{"compound": "orthorhombic Cu2 Pb1 S4 Zn1", "space_group": "Ama2", "method": "HSE", "DOS within ~0.4 eV of EF [states/eV per atom]": 0.283}
{"compound": "monoclinic Ag3 Nb1 Pd1 Pt1", "space_group": "Pm", "system": "ordered, space group Pm", "method": "HSE", "DOS within ~0.4 eV of EF [states/eV per atom]": 0.509}
{"compound": "cubic Co5 Ni1 Se8", "space_group": "F-43m", "system": "lattice fixed to that of Co₅NiS₈", "method": "MS0", "DOS within ~0.4 eV of EF [states/eV per atom]": 0.437}
{"compound": "Nb6C5N", "space_group": "P-31m", "method": "LDA", "DOS within ~0.4 eV of EF [states/eV per atom]": 0.440}